Simulation summary

BLYP predicts that triclinic Li6TaNbO8 in P-1, no. 2 (remark: doubtful: it includes the strain energy of another functional's geometry) has an energy of mixing from Li3TaO4 and Li3NbO4 in the C2/m structure of -0.135 meV/atom.